DFT results

Formula & Symmetry & Case & Theory & Electron affinity [eV] \\
\hline
monoclinic NaGeI3 & P21/m, No. 11 & isolated sheet, 2 layers & r2SCAN+rVV10 & 3.32 \\